Calculated properties

## regular Si-N bond close to the interface between nitrided SiO2 and polar-face 4H-SiC, 0.3 Å into the amorphous SiO2 from interface 1, the Si face, (0001), of 4H-SiC against nitrided SiO2, total charge 0, reaction: Si-N + HF → Si-F + H-N
RPBE results
remark: one path at one site in one model; an end point may not be fully relaxed; more than one step, with one saddle converged; not checked against measurements
ETS relative to neutral site + HF(g): 2.31 eV